Simulation summary

r2SCAN+rVV10 predicts that a random alloy of W0.65Zr0.35S2 (R3m) has a mean W–S NN distance of 2.42 angstrom and a mean Zr–S NN distance of 2.55 angstrom.
DFT-r2SCAN gives a random alloy of Nb0.5Al0.5B2 (P6/mmm) a mean Nb–B NN distance of 2.44 angstrom and a mean Al–B NN distance of 2.41 angstrom.
DFT-r2SCAN predicts that a random alloy of (Ga0.9165Gd0.0835)2O3 (C2/m, no. 12) has a mean Ga–O NN distance of 1.95 angstrom and a mean Gd–O NN distance of 2.22 angstrom.
DFT-r2SCAN gives a random alloy of Ta0.222V0.778Si2 (P6222) a mean Ta–Si NN distance of 2.64 angstrom and a mean V–Si NN distance of 2.59 angstrom.
DFT-r2SCAN predicts that a random alloy of Zr0.5Th0.5Ge2 (Cmcm, no. 63) has a mean Zr–Ge NN distance of 2.99 angstrom and a mean Th–Ge NN distance of 3.09 angstrom.
DFT-r2SCAN gives a random alloy of Ga0.633Ir0.367N (P63mc, no. 186) (remark: Its Ir was calculated without spin, though such an ion may have a moment. In our three tests the state with spin was the lower, so these values may be a wrong state's) a mean Ga–N NN distance of 1.95 angstrom and a mean Ir–N NN distance of 2.05 angstrom.
r2SCAN+rVV10 predicts that a random alloy of Pb0.733Ag0.267Se (Fm-3m, no. 225) has a mean Pb–Se NN distance of 3.02 angstrom and a mean Ag–Se NN distance of 2.89 angstrom.
DFT-r2SCAN gives a random alloy of MgTi0.75Ge0.25O3 (R-3, no. 148) a mean Ti–O NN distance of 1.98 angstrom and a mean Ge–O NN distance of 1.92 angstrom.
DFT-r2SCAN gives a random alloy of Ti5SeTe3 (I4/m, no. 87) a mean Ti–Se NN distance of 2.68 angstrom and a mean Ti–Te NN distance of 2.85 angstrom.
r2SCAN+U predicts that a random alloy of TiAlO3 (P-1, no. 2) has a mean Ti–O NN distance of 2.05 angstrom and a mean Al–O NN distance of 1.95 angstrom.
DFT-r2SCAN gives a random alloy of Y2Sc2Ir7Ge6 (Im-3m) a mean Y–Ir NN distance of 2.95 angstrom, a mean Y–Ge NN distance of 2.98 angstrom, a mean Sc–Ir NN distance of 2.89 angstrom and a mean Sc–Ge NN distance of 2.95 angstrom.
DFT-r2SCAN predicts that a random alloy of Ti0.75Sn0.25S2 (Fd-3m, no. 227) has a mean Ti–S NN distance of 2.45 angstrom and a mean Sn–S NN distance of 2.55 angstrom.
r2SCAN+rVV10 gives a random alloy of Ca0.5Sr1.5N (R-3m) a mean Ca–N NN distance of 2.43 angstrom and a mean Sr–N NN distance of 2.59 angstrom.
r2SCAN+U gives a random alloy of SrMo0.5Co0.5O3 (Pm-3m, no. 221) a mean Mo–O NN distance of 1.95 angstrom and a mean Co–O NN distance of 2.05 angstrom.
DFT-r2SCAN predicts that a random alloy of Cu2Cd0.75Co0.25SnS4 (I-42m, no. 121) has a mean Cd–S NN distance of 2.53 angstrom and a mean Co–S NN distance of 2.31 angstrom.
r2SCAN+rVV10 gives a random alloy of CuIn0.9Al0.1Te2 (I-42d, no. 122) a mean In–Te NN distance of 2.81 angstrom and a mean Al–Te NN distance of 2.65 angstrom.
DFT-r2SCAN predicts that a random alloy of Sc2Ge1.5Si0.5O7 (C2/m, no. 12) has a mean Ge–O NN distance of 1.75 angstrom and a mean Si–O NN distance of 1.63 angstrom.
r2SCAN+rVV10 predicts that a random alloy of CuAl0.5Ga0.5Te2 (I-42d, no. 122) has a mean Al–Te NN distance of 2.63 angstrom and a mean Ga–Te NN distance of 2.64 angstrom.
DFT-r2SCAN gives a random alloy of Sn0.619Ge0.381O2 (P42/mnm, no. 136) a mean Sn–O NN distance of 2.05 angstrom and a mean Ge–O NN distance of 1.92 angstrom.
DFT-r2SCAN predicts that a random alloy of Co2Mn0.25Nb0.75Ga (Fm-3m, no. 225) has a mean Co–Mn NN distance of 2.53 angstrom and a mean Co–Nb NN distance of 2.54 angstrom.
DFT-r2SCAN predicts that a random alloy of Au0.25Fe0.75 (Im-3m, no. 229) has an average Au–Au nearest-neighbor distance of 2.76 angstrom, a mean Au–Fe NN distance of 2.65 angstrom and an average Fe–Fe nearest-neighbor distance of 2.55 angstrom.
DFT-r2SCAN predicts that a random alloy of (In0.25Lu0.75)2O3 (Ia-3, no. 206) has a mean In–O NN distance of 2.21 angstrom and a mean Lu–O NN distance of 2.23 angstrom.
DFT-r2SCAN predicts that a random alloy of Ga0.875Mo0.125P (F-43m, no. 216) has a mean Ga–P NN distance of 2.37 angstrom and a mean Mo–P NN distance of 2.37 angstrom.
DFT-r2SCAN predicts that a random alloy of CuSc0.733Ga0.267O2 (R-3m, no. 166) has a mean Sc–O NN distance of 2.11 angstrom and a mean Ga–O NN distance of 2.01 angstrom.
r2SCAN+rVV10 gives a random alloy of GeSeTe (25% Te) (Pnma, no. 62) a mean Ge–Se NN distance of 2.56 angstrom and a mean Ge–Te NN distance of 2.75 angstrom.
r2SCAN+U gives a random alloy of ZnVRhO4 (I41/amd, no. 141) a mean V–O NN distance of 2.03 angstrom and a mean Rh–O NN distance of 2.05 angstrom.
DFT-r2SCAN gives a random alloy of V0.25Cr0.75 (Im-3m, no. 229) an average V–V nearest-neighbor distance of 2.58 angstrom, a mean V–Cr NN distance of 2.57 angstrom and an average Cr–Cr nearest-neighbor distance of 2.56 angstrom.
r2SCAN+rVV10 gives a random alloy of Pt0.857W0.143Se2 (P-3m1, no. 164) a mean Pt–Se NN distance of 2.52 angstrom and a mean W–Se NN distance of 2.57 angstrom.
DFT-r2SCAN gives a random alloy of (Ga0.9375Sc0.0625)2O3 (C2/m, no. 12) a mean Ga–O NN distance of 1.94 angstrom and a mean Sc–O NN distance of 2.02 angstrom.
DFT-r2SCAN predicts that a random alloy of TaIr2.25Co0.75 (Pm-3m, no. 221) has a mean Ta–Ir NN distance of 2.73 angstrom, a mean Ta–Co NN distance of 2.70 angstrom, an average Ir–Ir nearest-neighbor distance of 2.74 angstrom, a mean Ir–Co NN distance of 2.70 angstrom and an average Co–Co nearest-neighbor distance of 2.71 angstrom.
DFT-r2SCAN gives a random alloy of ZnGe0.375Si0.625P2 (I-42d, no. 122) a mean Ge–P NN distance of 2.32 angstrom and a mean Si–P NN distance of 2.26 angstrom.
r2SCAN+rVV10 gives a random alloy of GaInSb (88.9% Ga) (F-43m, no. 216) a mean Ga–Sb NN distance of 2.65 angstrom and a mean In–Sb NN distance of 2.79 angstrom.